* isolated N adatom on Ir(111): transition-state theory on r2SCAN+rVV10 (remark: this method missed its lab check on barriers) surface-diffusion hop rate per path, lowest-barrier direction, 25 °C 4.8 s⁻¹, surface-diffusion hop rate per path, lowest-barrier direction, 100 °C 1500 s⁻¹, surface-diffusion hop rate per path, lowest-barrier direction, 250 °C 980000 s⁻¹, surface-diffusion hop rate per path, lowest-barrier direction, 400 °C 3.7e+07 s⁻¹
* individual Ir adatom on Co(0001) at +1.5% (tensile) in-plane biaxial strain: transition-state theory on RPBE (remark: not checked against measurements) surface-diffusion hop rate per path, lowest-barrier direction, 25 °C 5.1e+09 s⁻¹, surface-diffusion hop rate per path, lowest-barrier direction, 100 °C 1.7e+10 s⁻¹, surface-diffusion hop rate per path, lowest-barrier direction, 250 °C 6.5e+10 s⁻¹
* individual Mo adatom on Cu(110) at +1.5% (tensile) in-plane biaxial strain: transition-state theory on RPBE with r2SCAN+rVV10's prefactor (remark: not checked against measurements; the adatom is metastable, as it's lower once it enters or rearranges the surface) surface-diffusion hop rate per path, lowest-barrier direction, 25 °C 3.9e+09 s⁻¹, surface-diffusion hop rate per path, lowest-barrier direction, 100 °C 1.3e+10 s⁻¹, surface-diffusion hop rate per path, lowest-barrier direction, 250 °C 5.1e+10 s⁻¹
* isolated W adatom on Al(111): transition-state theory on r2SCAN+rVV10 (remark: this method missed its lab check on barriers; the search for paths was incomplete; functionals disagree on its spin; the prefactor is assumed, and may be tenfold off) surface-diffusion hop rate per path, lowest-barrier direction, 25 °C 1.8e+09 s⁻¹, surface-diffusion hop rate per path, lowest-barrier direction, 100 °C 1.1e+10 s⁻¹, surface-diffusion hop rate per path, lowest-barrier direction, 250 °C 1e+11 s⁻¹, surface-diffusion hop rate per path, lowest-barrier direction, 400 °C 3.8e+11 s⁻¹
* isolated Au adatom on Mo(110): transition-state theory on RPBE with r2SCAN+rVV10's prefactor (remark: the same calculation in r2SCAN+rVV10 missed its lab check on barriers; only a scale, as the barrier is under 3 kT) surface-diffusion hop rate per path, lowest-barrier direction, 400 °C 3.6e+10 s⁻¹
* a single Ru adatom on Ru(0001) with a quarter monolayer of S: transition-state theory on PBEsol with r2SCAN+rVV10's prefactor (remark: not checked against measurements; functionals disagree on its spin; the added element's arrangement is assumed) surface-diffusion hop rate per path, lowest-barrier direction, 25 °C 2.3 s⁻¹, surface-diffusion hop rate per path, lowest-barrier direction, 100 °C 630 s⁻¹, surface-diffusion hop rate per path, lowest-barrier direction, 250 °C 370000 s⁻¹, surface-diffusion hop rate per path, lowest-barrier direction, 400 °C 1.3e+07 s⁻¹
* isolated Cu adatom on Ag(111): transition-state theory on RPBE with r2SCAN+rVV10's prefactor (remark: the same calculation in r2SCAN+rVV10 missed its lab check on barriers; only a scale, as the barrier is under 3 kT) surface-diffusion hop rate per path, lowest-barrier direction, 25 °C 1.3e+11 s⁻¹, surface-diffusion hop rate per path, lowest-barrier direction, 100 °C 2.2e+11 s⁻¹, surface-diffusion hop rate per path, lowest-barrier direction, 250 °C 4.2e+11 s⁻¹, surface-diffusion hop rate per path, lowest-barrier direction, 400 °C 6e+11 s⁻¹
* W adatom on W(110), 1.5% biaxial tension: transition-state theory on PBEsol with r2SCAN+rVV10's prefactor (remark: not checked against measurements) surface-diffusion hop rate per path, lowest-barrier direction, 25 °C 3.9e-05 s⁻¹, surface-diffusion hop rate per path, lowest-barrier direction, 100 °C 0.085 s⁻¹, surface-diffusion hop rate per path, lowest-barrier direction, 250 °C 540 s⁻¹, surface-diffusion hop rate per path, lowest-barrier direction, 400 °C 69000 s⁻¹